Calculated properties

PW6B95-D3(BJ)//ωB97X-D3(BJ) predicts that the reaction of TaCl5 with N2H4 to form Ta(NH2NH)Cl4 and HCl in the gas phase (remark: the same calculation in ωB97M-V missed its lab check on transition metals' reaction enthalpies) has a Δ_rH(298 K) of -23.8 kJ/mol. ωB97M(2)//PBE0-D3(BJ) predicts that the gas-phase reaction Co(Me-amd)3 + H2O → Co(OH)(Me-amd)2 + HMe-amd (Me-amd: N,N'-dimethylacetamidinato) (remark: not checked against measurements; far from the other functionals) has a ΔH_rxn at 298 K of 118.3 kJ/mol. CCSD(T)//PBE0-D3(BJ) predicts that the gas-phase reaction Hf(tBu)Cl3 → HfHCl3 + Me2C=CH2 (remark: not checked against measurements) has a ΔH_rxn at 298 K of 114.2 kJ/mol. PW6B95-D3(BJ)//ωB97X-D3(BJ) predicts that the gas-phase ligand exchange Rh(acac)(cod) + Zn(C2H5)2 → Rh(C2H5)(cod) + Zn(C2H5)(acac) (acac: acetylacetonate, cod: 1,5-cyclooctadiene) (remark: not checked against measurements) has a Δ_rH(298 K) of 22.0 kJ/mol.